First-principles data

## AgVCl4 (space group Imma)
r2SCAN+rVV10 results
ΔHf: -1.31 eV/atom

## tantalum rhenium telluride TaReTe4 (space group Pmmn)
r2SCAN+rVV10 results
ΔHf: -0.25 eV/atom

## LiHCO3 (space group Cc)
HSE06 hybrid DFT results
ΔHf: -1.58 eV/atom

## lutetium bismuth indium oxide Lu2BiInO6 (space group R3)
r2SCAN+U results
ΔHf: -2.74 eV/atom

## lithium zinc iron oxide Li4ZnFe3O8 (space group R-3m)
r2SCAN meta-GGA results
ΔHf: -1.81 eV/atom

## AuTeI (space group P2_1/c)
r2SCAN+D3 results
ΔHf: -0.13 eV/atom

## titanium germanide Ti9Ge (space group Amm2)
r2SCAN meta-GGA results
ΔHf: -0.14 eV/atom

## dysprosium nickel boride DyNi2B6 (space group Immm), treated as non-magnetic
GGA-PBE results
ΔHf: -0.37 eV/atom